Calculations on HfNi2Cu (space group I4/mmm) with PBEsol yield a calculated Eg of 0.00 eV.

Calculations on FeNi2HgN (space group P4/mmm) (on the lattice of FeNi2ZnN) with PBEsol+SOC yield a calculated Eg of 0.00 eV.